Computed values

Compound  Space group  Theory  Mean energy of the filled carbon 2p states measured from the Fermi level [eV]
YMn2AlC  Cmcm  r²SCAN  -3.33